PBEsol gives orthorhombic PdAg2 (space group Pnma) a density of states within about 0.4 eV of the Fermi level of 0.368 states/eV per atom.
HSE06 gives a neutral N interstitial in MnPdNi4 (space group F-43m) (24-atom cell) (remark: doubtful) a net spin moment of the cell of 25.05 μB.
HSE06 predicts that the (10-10) hexagonal ScRuIn surface (space group P-62m) (thickness t = 4.4 Å) has a work function of 3.88 eV.
r2SCAN+D4 gives the (010) monoclinic AgBi2S3F surface (space group P21/m) (thickness t = 9.8 Å) an electron affinity of 3.58 eV.
SevenNet-l3i5 (machine-learned potential) predicts that a neutral Sn-on-As antisite (site 1 of 2) in Sn4As3S (space group Cmmm) (32-atom cell, from the pure elements) has a formation energy of 0.39 eV.
r2SCAN+D3(BJ) predicts that Ti on the In site (Ti_In) in thortveitite-type indium pyrosilicate (site fraction 1/8) has a substitution energy of -2.82 eV.
PBEsol predicts that Sb on the Sn site (Sb_Sn) in a sheet of InSnTe (site fraction 1/8) has a substitution energy of 0.47 eV.
PBEsol gives Bi substituting for Te (site 2 of 2) in BaSrAg2Te2F2 (space group P4mm) (1 in 8) (remark: doubtful) a net spin moment of the cell of 0.332 μB and a largest spin moment on one atom of 0.070 μB.
HSE06 gives the (010) surface of Pd6Cu5Ge (space group Cmmm) (18.9 Å film) a theoretical band gap of 0.00 eV.
LDA predicts that PbTiO3 (space group P21/m) has an electron effective mass of 0.83 m_e.
r2SCAN+D3(BJ) gives Zn on the Nb site (Zn_Nb) (site 1 of 3) in 4H-niobium(IV) selenide (space group P-6m2) (doped with 6.25% zinc) a lattice constant a of 3.467 Å, a lattice constant c of 25.25 Å, a mean distance from the doped site to its 6 nearest neighbours of 2.647 Å and a change in volume per atom of 0.205 %.
rVV10 gives Sc on the Mo site (Sc_Mo) in orthorhombic ZrMo2VS8 (space group Imm2) (site fraction 1/4) a substitution energy of -0.31 eV.